Q: What does r2SCAN-D4/SMD//B3LYP-D4 give for the reaction of H2O2 with SiF(OH)(OSiH3)2 in water to give SiF(OH)(OOH)(OSiH3) and SiH3(OH) (undissociated molecules at 1 mol/L in pure water, no explicit solvent) (remark: checked against only a few measurements)?
A: The change in Gibbs energy on reaction at 25 °C is 30.9 kJ/mol.